Calculated properties

* Mn4PtPd2Ni3 (P4mm): MACE-MPA-0 (machine-learned potential) elastic constant C44 104.6 GPa, ν_H 0.355, longitudinal wave speed c_L in a polycrystal 4.911 km/s, polycrystalline transverse sound velocity 2.330 km/s, elastic Debye temperature θ_D 326.1 K